{"compound": "triclinic HfZrO4", "space_group": "P-1", "system": "titanium interstitial (Ti_i), ordered phase of the alloy", "method": "r²SCAN", "d_min(Ti–O), q = +4 [Å]": 1.84, "d_min(Ti–O), q = +3 [Å]": 1.90, "d_min(Ti–O), q = +2 [Å]": 1.92, "d_min(Ti–O), q = +1 [Å]": 2.01}